Simulation summary

PBEsol predicts that Al4SiO8 (C2/m) has an atomic volume of 9.7 A^3/atom.
PBE gives rock-salt HfC (Fm-3m) an atomic volume of 12.6 A^3/atom.